Ag4MoWO8 (space group F-43m) was studied in DFT-r2SCAN, where its CBM effective mass equals 0.71 m₀.